DFT results

Sc4Pd2CuAg (R-3m) by r²SCAN -> avg. Im ε_inter for λ from 800 to 2500 nm 12
La3PTe2 (P-3m1) by r2SCAN+rVV10 -> avg. Im ε_inter for λ from 800 to 2500 nm 3.6
Sr3Ge5 (Cmcm) by r²SCAN -> avg. Im ε_inter for λ from 800 to 2500 nm 19
Ce2Ir5B2 (R-3m) by r²SCAN -> avg. Im ε_inter for λ from 800 to 2500 nm 46
LaIrB (Cmce) by r²SCAN -> avg. Im ε_inter for λ from 800 to 2500 nm 28
La3YSb2 (Immm) by r2SCAN+rVV10 -> avg. Im ε_inter for λ from 800 to 2500 nm 23
Y2Al3Si2 (C2/m) by r²SCAN -> avg. Im ε_inter for λ from 800 to 2500 nm 32
ScCuIn2 (Cmcm) by r²SCAN -> avg. Im ε_inter for λ from 800 to 2500 nm 31
AgHg6F12 (R-3) by r²SCAN -> avg. Im ε_inter for λ from 800 to 2500 nm 1.2
CaNiAs2 (I-4m2) by r²SCAN -> avg. Im ε_inter for λ from 800 to 2500 nm 16
La4RhPtBr2 (P2/m) by r2SCAN+rVV10 -> avg. Im ε_inter for λ from 800 to 2500 nm 18
Zr6CoSn2 (P-62m) by r²SCAN -> avg. Im ε_inter for λ from 800 to 2500 nm 28
BaZn2Ge2 (P4/nmm) by r²SCAN -> avg. Im ε_inter for λ from 800 to 2500 nm 15
disilicon tritelluride (P-31m) by r2SCAN+rVV10 -> avg. Im ε_inter for λ from 800 to 2500 nm 4.6
NbZnAl (Amm2) by r²SCAN -> avg. Im ε_inter for λ from 800 to 2500 nm 38
HfCuAu (P4/mmm) by r²SCAN -> avg. Im ε_inter for λ from 800 to 2500 nm 28
Pt2ZrGa (P6_3/mmc) by r²SCAN -> avg. Im ε_inter for λ from 800 to 2500 nm 15
Ta2CrFe (Cmcm) by r²SCAN -> avg. Im ε_inter for λ from 800 to 2500 nm 53
Zr5TaRu4 (P4/mmm) by r²SCAN -> avg. Im ε_inter for λ from 800 to 2500 nm 37
La2SnBi (Cmcm) by r2SCAN+rVV10 -> avg. Im ε_inter for λ from 800 to 2500 nm 15
Y4AsS2 (C2/m) by r²SCAN -> avg. Im ε_inter for λ from 800 to 2500 nm 21
Ru2GeAs (Pmc2_1) by r²SCAN -> avg. Im ε_inter for λ from 800 to 2500 nm 16
TiPd9Zn2 (P4/mmm) by r²SCAN -> avg. Im ε_inter for λ from 800 to 2500 nm 40
Ta3AsS3 (P6_3/m) by r²SCAN -> avg. Im ε_inter for λ from 800 to 2500 nm 16
Mg2AuGe (P4/mmm) by r²SCAN -> avg. Im ε_inter for λ from 800 to 2500 nm 24
La3Al3Sn2 (Cmcm) by r²SCAN -> avg. Im ε_inter for λ from 800 to 2500 nm 27
ThReI (R-3m) by r2SCAN+rVV10 -> avg. Im ε_inter for λ from 800 to 2500 nm 10
MgTa3Ru4 (I4/mmm) by r²SCAN -> avg. Im ε_inter for λ from 800 to 2500 nm 28
Y2RuIr3Ge4 (P-4m2) by r²SCAN -> avg. Im ε_inter for λ from 800 to 2500 nm 32
MgRh2Ge2 (P21/m) by r²SCAN -> avg. Im ε_inter for λ from 800 to 2500 nm 21
BaMnGa2Ge (P4/mmm) by r²SCAN -> avg. Im ε_inter for λ from 800 to 2500 nm 19
Pd5InAs (P4/mmm) by r²SCAN -> avg. Im ε_inter for λ from 800 to 2500 nm 47